Compound, System, Theory, Remark, Length of the S–H bond [Å], Length of the S–C bond [Å], S–Zn bond length to the surface [Å], z coordinate relative to the highest non-hydrogen atom of the slab without adsorbate [Å]
wurtzite ZnO(10-10) fluorinated to 11.9 F/nm², "S atom (bonded to H and C, and to Zn of the surface) of intact adsorbed EtSH, coverage 0.75 per nm²", r2SCAN+rVV10, "the surface is metastable, as it has a lower form; a bond of the surface opens", 1.35, 1.84, 2.33, 1.8